First-principles data

At the r2SCAN level, Ba4MgAu5 (P21/m) shows a shear elastic modulus of 13 GPa and a Young modulus of 34 GPa. According to HSE06, Pr12In5As9 (P31m) (remark: 4f levels left out) has a calculated E_gap of 0.00 eV.